* gaseous SOBr2, name: thionyl bromide: ωB97M-V//ωB97X-D3(BJ) S 3p component of the MO hosting the attached electron after geometry relaxation of the anion 51 %, O 2p component of the MO hosting the attached electron after geometry relaxation of the anion 28 %, Br 4p component of the MO hosting the attached electron after geometry relaxation of the anion 19 %, root-mean-square radius of the excess electron's orbital at the optimized anion geometry 1.8 Å
* gaseous SFCl, name: chlorofluorosulfur: ωB97M-V//ωB97X-D3(BJ) S 3p component of the MO hosting the attached electron after geometry relaxation of the anion 79 %, Cl 3p component of the MO hosting the attached electron after geometry relaxation of the anion 12 %, F 2p component of the MO hosting the attached electron after geometry relaxation of the anion 8 %, root-mean-square radius of the excess electron's orbital at the optimized anion geometry 1.6 Å